First-principles data

Tellurium-site gallium (GaTe) in a sheet of Se2 Te1 (1 of 16 replaced) was studied in SCAN+rVV10 (remark: doubtful: it includes the strain energy of another functional's geometry), where its substitution energy equals -0.58 eV.
Mercury-site gallium (GaHg) (site 1 of 2) in Hg2 S5 Se1 Zn4 (P3m1) (1 of 6 replaced) was studied in r2SCAN+SOC (remark: doubtful: it includes the strain energy of another functional's geometry), where its substitution energy equals -0.29 eV.
Aluminum-site germanium (GeAl) (6-fold site) in Al3 Cu2 (P-3m1) (1 of 18 replaced) was studied in TM (remark: doubtful: it includes the strain energy of another functional's geometry), where its substitution energy equals 0.76 eV.
Within SG4, gold-site cadmium (CdAu) in Au1 Cu1 (Pmma) (1 of 16 replaced) (remark: doubtful: it includes the strain energy of another functional's geometry) is found to have a substitution energy of 0.05 eV.
Within HSE06+D3(BJ), selenium-site arsenic (AsSe) (site 1 of 3) in S3 Se3 Sn2 Ta1 (P3m1) (1 of 12 replaced) is found to have a substitution energy of 1.77 eV.
Within MACE-MPA-0 (machine-learned potential), iron-site molybdenum (MoFe) in B2 CoFe (1 of 16 replaced) is found to have a substitution energy of 1.08 eV.
Phosphorus-site antimony (SbP) in P1 Rh4 Si1 (R-3m) (1 of 4 replaced) was studied in r2SCAN+D3(BJ)-ATM, where its substitution energy equals 2.14 eV.
Ruthenium-site cobalt (CoRu) in Ga3 Pt1 Ru2 (P4/mmm) (1 of 8 replaced) was studied in r²SCAN (remark: doubtful), where its substitution energy equals 0.51 eV.
Within MACE-MPA-0 (machine-learned potential), hafnium-site tantalum (TaHf) in Cr3 Hf2 Mn1 (R-3m) (1 of 8 replaced) is found to have a substitution energy of 0.00 eV.
Within PBEsol, Al substituting for Cd (next to 2 Se and 2 Te) in MgCd2SeTe2 (Imm2) (1 in 10) is found to have a substitution energy of 0.73 eV.
Titanium-site tantalum (TaTi) (next to 1 C) in C1 Ga1 Ti3 (C2/m) (1 of 18 replaced) was studied in optB88-vdW (remark: doubtful: it includes the strain energy of another functional's geometry), where its substitution energy equals 0.29 eV.
Gallium-site zinc (ZnGa) (site 1 of 3) in Au1 Ga4 Pd3 Sr2 (P-4m2) (1 of 16 replaced) was studied in MACE-MPA-0 (machine-learned potential), where its substitution energy equals 0.30 eV.
Magnesium-site strontium (SrMg) in gamma-Mg2GeO4 (1 of 8 replaced) was studied in PBEsol, where its substitution energy equals 1.84 eV.
Copper-site palladium (PdCu) (site 1 of 2) in kesterite-type Cu2ZnGeS4 (1 of 8 replaced) was studied in SCAN+rVV10 (remark: doubtful: it includes the strain energy of another functional's geometry), where its substitution energy equals 1.20 eV.
Pb substituting for Ag in AuAg2In (I4/mmm) (1 in 18) was studied in HSE06, where its substitution energy equals 0.69 eV.
Te substituting for S (site 1 of 4) in Li2CoGeS4 (Pc) (1 in 16) was studied in PBEsol, where its substitution energy equals 1.10 eV.
Platinum-site silicon (SiPt) in L12 MnPt3 (1 of 24 replaced) was studied in MACE-MPA-0 (machine-learned potential), where its substitution energy equals -0.42 eV.
Within PET-OMat-S (machine-learned potential), zinc-site cadmium (CdZn) in Hg2 La1 Zn1 (Fm-3m) (1 of 8 replaced) is found to have a substitution energy of -0.35 eV.
Zinc-site cadmium (CdZn) in Ba1 Pt1 Zn1 (P63/mmc) (1 of 12 replaced) was studied in r²SCAN, where its substitution energy equals 0.27 eV.
Within HSE06, oxygen-site sulfur (SO) (next to 2 Fe and 2 Ti) in Fe1 O5 Ti2 (P-1) (1 of 20 replaced) (remark: doubtful: it includes the strain energy of another functional's geometry) is found to have a substitution energy of 3.65 eV.
Sulfur-site oxygen (OS) in Au2 Ba1 S4 Sn1 (I222) (1 of 16 replaced) was studied in MACE-MPA-0 (machine-learned potential), where its substitution energy equals -1.01 eV.
Lithium-site aluminum (AlLi) in Li1 Nb1 O2 (P63/mmc) (1 of 8 replaced) was studied in PBEsol, where its substitution energy equals 3.66 eV.
Within HSE06, iridium-site ruthenium (RuIr) (next to 1 Au and 6 La) in Au1 Co1 Ir2 La6 (R3) (1 of 6 replaced) is found to have a substitution energy of 1.12 eV.
Within PBEsol, indium-site cadmium (CdIn) (6-fold site) in In3 Ni1 (P42/mnm) (1 of 24 replaced) is found to have a substitution energy of -0.13 eV.